Crystal, Space group, Theory, Threshold energy for direct absorption of 1 per micrometer [eV], Computed absorption threshold measured from the band-gap energy [eV], Threshold energy for direct absorption of 10 per micrometer [eV], "Linear absorption coefficient (direct transitions, 589 nm) [per μm]", Photovoltaic efficiency limit of a 0.5 μm film from direct optical transitions [%]
Ba3O11Te4, "P-1, triclinic", r2SCAN shifted to the HSE06 gap, 4.50, 0.04, 4.68, 0.00, 0.0
BaAg2SnF8, P2/m, r2SCAN shifted to the HSE06 gap, 4.45, 1.01, 7.35, 0.00, 0.1
Br3ClPbRb2, "Immm, orthorhombic", r2SCAN+rVV10 shifted to the HSE06 gap, 2.87, 0.00, 3.59, 0.00, 6.1
Nb6O16Sr, "Amm2, orthorhombic", r2SCAN shifted to the HSE06 gap, 3.89, 0.76, 4.12, 0.00, 0.1
C4H4KN3O5, "P21/c, monoclinic", r2SCAN+rVV10 shifted to the HSE06 gap, 5.46, 0.29, 5.59, 0.00, 0.0
Cs2F5NbO, "I4mm, tetragonal", r2SCAN shifted to the HSE06 gap, 6.49, 0.09, 7.48, 0.00, 0.0
monoclinic sodium manganese(III) oxide, -, r2SCAN+U shifted to the HSE06 gap, 3.71, 0.08, 5.09, 0.00, 0.5
Br2ClI3Rb6, "C2/m, monoclinic", r2SCAN+rVV10 shifted to the HSE06 gap, 4.92, 0.05, 6.00, 0.00, 0.0
Cl4F2Rb2Ti, "C2/m, monoclinic", r2SCAN+rVV10 shifted to the HSE06 gap, 3.82, 0.33, 3.95, 0.00, 0.4
dipotassium disilicate (K2Si2O5), "Cc, monoclinic", r2SCAN shifted to the HSE06 gap, 6.48, 0.32, 8.13, 0.00, 0.0
Br6PuY, "C2, monoclinic", r2SCAN+rVV10 shifted to the HSE06 gap, 5.22, 1.76, 5.55, 0.00, 0.2
KNa2PS4, "I-42m, tetragonal", r2SCAN+rVV10 shifted to the HSE06 gap, 4.55, 0.85, 5.39, 0.00, 0.0
Y3O2F5, Pnma, r2SCAN shifted to the HSE06 gap, 7.75, 0.21, 8.02, 0.00, 0.0
AcNaO8W2, "I-4, tetragonal", r2SCAN shifted to the HSE06 gap, 6.02, 0.08, 6.28, 0.00, 0.0
F6Pb2Pd, "Cmce, orthorhombic", r2SCAN shifted to the HSE06 gap, 4.04, 0.47, 4.19, 0.00, 0.1
C9H16N2O6, "Cc, monoclinic", r2SCAN+rVV10 shifted to the HSE06 gap, 6.63, 0.09, 7.57, 0.00, 0.0